With rev-vdW-DF2//r2SCAN+rVV10, we obtain for the reaction Al(NH3)* + 3 F* → Al vacancy + AlF3(NH3)(g) at a top Al atom (originally bonded to 5 F) on AlF3 (amorphous) (in-plane supercell area: 1.39 nm2) (remark: not checked against measurements; a state may be metastable; one site of one small amorphous model) an energy change on desorption of the etch product of 3.29 eV.
With RPBE//r2SCAN+rVV10, we obtain for the reaction Fe(TMEDA)* + 2 Cl* → Fe vacancy + FeCl2(TMEDA)(g) (TMEDA = tetramethylethylenediamine) at a top Fe atom (originally bonded to 5 Cl) on FeCl2(10-14) facet (in-plane supercell area: 1.50 nm2) (remark: not checked against measurements; includes a rearrangement of the surface; its electronic state is in doubt; the vacancy's form may be peculiar to r2SCAN+rVV10) an energy change on desorption of the etch product of -1.24 eV.
With rev-vdW-DF2//r2SCAN+rVV10, we obtain for the reaction Ca(PMe3)* + 2 F* → Ca vacancy + CaF2(PMe3)(g) at a top Ca atom (originally bonded to 7 F) on CaF2(111) (1.52 nm² cell) (remark: not checked against measurements) an energy change on desorption of the etch product of 5.67 eV.
With rev-vdW-DF2//r2SCAN+rVV10, we obtain for the reaction La(tfac)* + 2 Cl* → La vacancy + LaCl2(tfac)(g) (tfac = trifluoroacetylacetonate) at a top La atom (originally bonded to 8 Cl) on LaCl3(10-10) facet (in-plane supercell area: 1.96 nm2) (remark: not checked against measurements) an energy change on desorption of the etch product of 4.10 eV.